Computed values

According to DFT-r2SCAN, PtBe5 (space group #216) ([001], [110] shear strain component = +2.25%) has a lowest Γ-point phonon frequency excluding acoustic modes (imaginary reported as negative) of 274.4 cm-1.
According to BEEF-vdW, NiS (space group R-3m) has a lowest Γ-point phonon frequency excluding acoustic modes (imaginary reported as negative) of 133.1 cm-1.
According to PET-OMAD-S (machine-learned potential), Hf6CNO (space group #149) (under uniaxial strain of -3% in the [1-100] direction) has a lowest Γ-point phonon frequency excluding acoustic modes (imaginary reported as negative) of 94.43 cm-1.
According to DFT-HSE06, Ni2Ta3 (space group #139) has a lowest Γ-point phonon frequency excluding acoustic modes (imaginary reported as negative) of 108.0 cm-1.
At the DFT-PBEsol level, In4SSe (space group C2/m) shows a lowest Γ-point phonon frequency excluding acoustic modes (imaginary reported as negative) of 36.59 cm-1.
According to PET-OMat-S (machine-learned potential), NaCuF6 (space group R-3m) (at 1.5 GPa) has a lowest Γ-point phonon frequency excluding acoustic modes (imaginary reported as negative) of 53.79 cm-1.
At the DFT-PBEsol level, InAlBi2 (space group P-4m2) shows a lowest Γ-point phonon frequency excluding acoustic modes (imaginary reported as negative) of 25.36 cm-1.
At the DFT-r2SCAN level, Ba3Na3P2Sb (space group #189) shows a lowest Γ-point phonon frequency excluding acoustic modes (imaginary reported as negative) of 56.67 cm-1.
At the DFT-r2SCAN level, Cs2SeBr6 (space group #225) shows a lowest Γ-point phonon frequency excluding acoustic modes (imaginary reported as negative) of 39.23 cm-1, a directionally averaged lattice thermal conductivity κ_L at 300 K of 0.480 W/(m·K) and an isotropic average of the lattice thermal conductivity tensor at 300 K in the absence of isotopic disorder of 0.526 W/(m·K).
According to r2SCAN+D3(BJ), GaIn3S4 (space group #160) (lattice fixed to that of In3GaSe4) has a lowest Γ-point phonon frequency excluding acoustic modes (imaginary reported as negative) of 12.64 cm-1.
According to r2SCAN+D4, Na2CuGaF6 (space group C2/m) (on the lattice of Ag2CuGaF6) has a lowest Γ-point phonon frequency excluding acoustic modes (imaginary reported as negative) of 18.66 cm-1, an ε_∞ (isotropic average) of 2.178 and a directionally averaged long-wavelength refractive index of 1.476.
At the DFT-HSE06 level, La2PTe (space group #166) (lattice fixed to that of La2AsTe) shows a lowest Γ-point phonon frequency excluding acoustic modes (imaginary reported as negative) of 94.87 cm-1.
At the DFT-PBEsol level, AuY2LiO2Te2 (space group #115) shows a lowest Γ-point phonon frequency excluding acoustic modes (imaginary reported as negative) of 39.17 cm-1.
At the DFT-PBEsol level, Sc5LaO9 (space group #8) ([010] axis strained by -2.4%, remaining dimensions unchanged) shows a lowest Γ-point phonon frequency excluding acoustic modes (imaginary reported as negative) of 100.8 cm-1, an ε_∞ (isotropic average) of 5.078 and a directionally averaged long-wavelength refractive index of 2.253.
According to DFT-PBEsol, Ru5Ag2 (space group #139) has a lowest Γ-point phonon frequency excluding acoustic modes (imaginary reported as negative) of 74.17 cm-1.
At the EAM (force field) level, MoW2Ta3 (space group #156) shows a lowest Γ-point phonon frequency excluding acoustic modes (imaginary reported as negative) of 113.5 cm-1.